Calculated properties

- AlSb:Se (F-43m, N_Se = 2.7×10²⁰ cm⁻³, 1.56% of Sb sites), ordered doping with neutral centers, lattice parameters constrained to undoped r2SCAN+rVV10 values, excluding spin-orbit coupling: LAK on r²SCAN geometries (remark: not checked against measurements; its carriers are neither clearly free nor bound) position of the L conduction-band minimum relative to Ec before doping 0.216 eV, conduction valley offset ΔEΓ from the band edge (undoped host) 0.706 eV
- heavily aluminum-doped ZnTe (F-43m, 1.1×10²¹ dopant atoms/cm³ on 6.25% of the zinc sites), ordered doping with neutral centers, lattice parameters constrained to undoped r2SCAN+rVV10 values, excluding spin-orbit coupling: LAK on r²SCAN geometries (remark: not checked against measurements) position of the L conduction-band minimum relative to Ec before doping 0.256 eV, dopant-induced change in the L-valley offset from the conduction band edge -0.010 eV
- GaSb:Mg (F-43m, N_Mg = 2.7×10²⁰ cm⁻³, 1.56% of Ga sites), ordered doping with neutral centers, lattice parameters constrained to undoped r2SCAN+rVV10 values, excluding spin-orbit coupling: TASK on r²SCAN geometries (remark: not checked against measurements) position of the L conduction-band minimum relative to Ec before doping 0.217 eV, dopant-induced change in the L-valley offset from the conduction band edge -0.007 eV, Ec(0.81 ΓX) − E_CBM in the undoped host 0.670 eV, change in E_valley − Ec on doping for the conduction valley at k = 0.81 ΓX -0.011 eV
- GaAs (F-43m) with Y on 1.56% of the Ga sites (3.4×10²⁰ cm⁻³), periodic array of neutral dopants, at the undoped r2SCAN lattice, no spin-orbit coupling: LAK on r²SCAN geometries (remark: not checked against measurements) position of the L conduction-band minimum relative to Ec before doping 0.271 eV, dopant-induced change in the L-valley offset from the conduction band edge 0.000 eV
- SiGe:S (F-43m, N_S = 7.3×10²⁰ cm⁻³, 3.12% of Ge sites), ordered alloy phase, neutral dopant superlattice, r2SCAN cell parameters of the undoped host, -43m symmetry at the dopant, SOC excluded: TASK on r²SCAN geometries (remark: not checked against measurements; another form is close in energy, and other methods may prefer it; its carriers are neither clearly free nor bound) position of the L conduction-band minimum relative to Ec before doping 0.541 eV
- heavily silicon-doped GaSb (F-43m, 1.1×10²¹ dopant atoms/cm³ on 6.25% of the antimony sites), ordered doping with neutral centers, lattice parameters constrained to undoped r2SCAN+rVV10 values, excluding spin-orbit coupling: TASK on r²SCAN geometries (remark: not checked against measurements) position of the L conduction-band minimum relative to Ec before doping 0.225 eV, dopant-induced change in the L-valley offset from the conduction band edge -0.040 eV, Ec(0.81 ΓX) − E_CBM in the undoped host 0.683 eV, change in E_valley − Ec on doping for the conduction valley at k = 0.81 ΓX -0.060 eV
- SiGe:Mn (F-43m, N_Mn = 3.7×10²⁰ cm⁻³, 1.56% of Si sites), non-SOC calculation, ordered alloy host at its undoped r2SCAN lattice constants, periodic neutral impurity array: LAK on r²SCAN geometries (remark: not checked against measurements) position of the L conduction-band minimum relative to Ec before doping 0.451 eV, dopant-induced change in the L-valley offset from the conduction band edge -0.004 eV
- heavily calcium-doped GaAs (F-43m, 1.4×10²¹ dopant atoms/cm³ on 6.25% of the gallium sites), periodic dopants in charge state q = 0, undoped lattice parameters from r2SCAN, w/o SOC: TASK on r²SCAN geometries (remark: not checked against measurements) position of the L conduction-band minimum relative to Ec before doping 0.340 eV, dopant-induced change in the L-valley offset from the conduction band edge -0.041 eV
- GaP (F-43m) with Cd on 3.12% of the Ga sites (7.7×10²⁰ cm⁻³), periodic array of neutral dopants, at the undoped r2SCAN lattice, no spin-orbit coupling: TASK on r²SCAN geometries (remark: not checked against measurements) position of the L conduction-band minimum relative to Ec before doping 0.232 eV, dopant-induced change in the L-valley offset from the conduction band edge -0.018 eV, conduction valley offset ΔEΓ from the band edge (undoped host) 0.797 eV, doping-induced shift of the Γ valley relative to the conduction band edge 0.011 eV
- GaSb:Zn (F-43m, N_Zn = 2.7×10²⁰ cm⁻³, 1.56% of Ga sites), ordered doping with neutral centers, lattice parameters constrained to undoped r2SCAN+rVV10 values, excluding spin-orbit coupling: TASK on r²SCAN geometries (remark: not checked against measurements) position of the L conduction-band minimum relative to Ec before doping 0.217 eV, dopant-induced change in the L-valley offset from the conduction band edge -0.003 eV, Ec(0.81 ΓX) − E_CBM in the undoped host 0.670 eV, change in E_valley − Ec on doping for the conduction valley at k = 0.81 ΓX -0.002 eV
- GaSb:Sn (F-43m, N_Sn = 5.5×10²⁰ cm⁻³, 3.12% of Sb sites), ordered doping with neutral centers, lattice parameters constrained to undoped r2SCAN+rVV10 values, excluding spin-orbit coupling: r2SCAN (remark: not checked against measurements) position of the L conduction-band minimum relative to Ec before doping 0.194 eV, dopant-induced change in the L-valley offset from the conduction band edge -0.020 eV, Ec(0.81 ΓX) − E_CBM in the undoped host 0.557 eV, change in E_valley − Ec on doping for the conduction valley at k = 0.81 ΓX -0.030 eV